{"formula": "V_Si near the SiO₂/4H-SiC(11̄00) interface", "case": "4H-SiC side of interface 1, 1.0 Å deep, C_3O_1 site", "xc": "r²SCAN", "remark": "one site in one model; one charge is only metastable; the defect moves or rebonds away from this site; includes a wider rearrangement of the stack; not converged with the cell's size; the same calculation in HSE06 missed its lab check", "defect level (+3/+2) above EV of 4H-SiC [eV]": -0.27}